{"formula": "clean Rh(111)", "case": "C atom (bonded to 3 H and C; one of 2 alike) of intact adsorbed HNEt2, 1.01 nm⁻² coverage", "xc": "r2SCAN+rVV10", "min. C-H bond distance [angstrom]": 1.09, "longest C–H bond [angstrom]": 1.10, "length of the C–C bond [angstrom]": 1.51, "height relative to the topmost heavy atom of the surface before adsorption [angstrom]": 3.2}
{"formula": "hydroxylated α-Al2O3(0001), with 15.3 bridging OH per nm²", "case": "C atom (bonded to 3 H and N; one of 6 alike) of intact adsorbed Al(NMe2)3, coverage 0.73 per nm²", "xc": "r2SCAN+rVV10", "min. C-H bond distance [angstrom]": 1.09, "longest C–H bond [angstrom]": 1.11, "bond distance R(C–N) [angstrom]": 1.45, "height relative to the topmost heavy atom of the surface before adsorption [angstrom]": 2.8}
{"formula": "In2O3(111) (bixbyite, hydroxylated, bridging OH: 3.4 nm⁻²)", "case": "C atom (in C4H10Ga; bonded to 2 H, C and Ga; C-C 1.53 Å, C-Ga 1.97 Å) of the adsorbed product of the step O-H* + GaEt3 → O-GaEt2* + C2H6, 0.56 nm⁻² coverage", "xc": "r2SCAN+rVV10", "remark": "the product may have lower forms", "min. C-H bond distance [angstrom]": 1.09, "longest C–H bond [angstrom]": 1.10, "height relative to the topmost heavy atom of the surface before adsorption [angstrom]": 2.0}
{"formula": "bare Mo(110)", "case": "C atom (bonded to 3 H and C; one of 2 alike) of intact adsorbed HNEt2, coverage 0.89 per nm²", "xc": "r2SCAN+rVV10", "min. C-H bond distance [angstrom]": 1.09, "longest C–H bond [angstrom]": 1.10, "length of the C–C bond [angstrom]": 1.51, "height relative to the topmost heavy atom of the surface before adsorption [angstrom]": 3.5}
{"formula": "OH-terminated anatase TiO2(001) (4.7 terminal OH nm⁻²)", "case": "C atom (in C8H24N4Ta; bonded to 3 H and N; one of 8 alike) of the adsorbed product of the step O-H* + Ta(NMe2)5 → O-Ta(NMe2)4* + HNMe2, 0.78 nm⁻² coverage", "xc": "r2SCAN+rVV10", "remark": "the real surface's full reconstruction is left out; the product may have lower forms", "min. C-H bond distance [angstrom]": 1.09, "longest C–H bond [angstrom]": 1.10, "bond distance R(C–N) [angstrom]": 1.45, "height relative to the topmost heavy atom of the surface before adsorption [angstrom]": 5.1}
{"formula": "Si0.5Ge0.5(100)-(2×1), with one Cl on each dimer atom", "case": "C atom (in C2H5; bonded to 2 H and C, and to Si of the surface) of reacted AlEt3 (split into C4H10AlCl (with Cl from the slab, with no bond to the surface) and C2H5 (on Si)), coverage 0.82 per nm²", "xc": "r2SCAN+rVV10", "remark": "one random arrangement of the alloy; other products may be lower", "min. C-H bond distance [angstrom]": 1.09, "longest C–H bond [angstrom]": 1.10, "length of the C–C bond [angstrom]": 1.52, "r(C_ads–Si_surf) [angstrom]": 1.87, "height relative to the topmost heavy atom of the surface before adsorption [angstrom]": -0.2}
{"formula": "bare TiN(100) surface", "case": "C atom (bonded to 3 H and N; one of 8 alike) of intact adsorbed Sn(NMe2)4, 0.86 nm⁻² coverage", "xc": "r2SCAN+rVV10", "remark": "at best metastable, as a reacted form is lower", "min. C-H bond distance [angstrom]": 1.10, "longest C–H bond [angstrom]": 1.11, "bond distance R(C–N) [angstrom]": 1.44, "height relative to the topmost heavy atom of the surface before adsorption [angstrom]": 2.8}